a C dangling bond (backed by three Si) near the interface of SiO2 on the polar faces of 4H-SiC (model 4), 0.8 Å into the 4H-SiC from interface 2, the C face, (000-1), of 4H-SiC against SiO2, total charge 0, reaction: C• + H2 → C-H + H by r²SCAN (remark: one path at one site in one model; the products have a lower arrangement; the same calculation in HSE06 missed its lab check) -> back-reaction barrier, Eb,rev 0.44 eV
wurtzite GaN in P63mc, As on N's site next to interstitial H, charge +1, Cs symmetry, local vibrational mode: the 2nd highest of 4, a bend or wag of H across its bond to N by r²SCAN -> ν_harm 1153 cm⁻¹, harmonic frequency calculated in the 72-atom host supercell with one k-point 1200 cm⁻¹, harmonic frequency with the defect's H replaced by D 848 cm⁻¹, harmonic wavenumber after ¹⁴N → ¹⁵N isotope substitution at an N site 1.03 Å from the defect H atom 1151 cm⁻¹
P21/c ZrO2 with 6.25% of the cations replaced by Al and 6.25% by V, unstressed, disorder represented by a single Zr28Al2V2O64 quasirandom cell by r²SCAN+rVV10 -> mean net Bader charge of Al 2.59 e, mean net Bader charge of Zr 2.68 e, mean net Bader charge of V 2.36 e, mean net Bader charge of O -1.33 e
gaseous Mo(O)MeCl, name: chloro(methyl)oxomolybdenum by ωB97M-V without VV10//ωB97X-D3(BJ) (remark: not checked against measurements) -> α_iso (static, electronic) 10.5 Å³